crystal & system & theory & remark & energy relative to 0.625 perovskite CaTiO3 + 0.375 perovskite NdAlO3 [meV per formula unit] \\
\hline
perovskite CaTiO3:Nd,Al (3 Nd_Ca + 3 Al_Ti per 8 f.u.) & single SQS, relaxed to zero stress & LDA & not checked against measurements; the perovskite cell's tilts and polarity may come from its cation order & 51.4 \\